Formula	Symmetry	Case	Functional	Remark	Result
PrOBr	P4/nmm	electrons	HSE06 hybrid DFT	-	Seebeck coefficient at 900 K and a carrier concentration of 1e+18 cm⁻³ -782 μV/K; Seebeck coefficient at 900 K and a carrier concentration of 1e+19 cm⁻³ -584 μV/K; Seebeck coefficient at 900 K and a carrier concentration of 1e+20 cm⁻³ -389 μV/K; Seebeck coefficient at 900 K and a carrier concentration of 1e+21 cm⁻³ -209 μV/K
AgHg2InS4	Cm	electrons	r2SCAN + SOC	The undoped crystal's own electrons and holes change the coefficient by 10 μV/K or more up to 10¹⁸ per cm³ at 300 K, up to 10¹⁹ at 600 K and up to 10¹⁹ at 900 K, and the second set's often at heavier doping and lower temperature too. Those values hang on the gap, and on giving electrons and holes the same relaxation time. r2SCAN usually makes a gap too narrow. HSE06 gives these bands a gap of 0.68 eV	Seebeck coefficient at 900 K and a carrier concentration of 1e+18 cm⁻³ -78 μV/K; Seebeck coefficient at 900 K and a carrier concentration of 1e+19 cm⁻³ -94 μV/K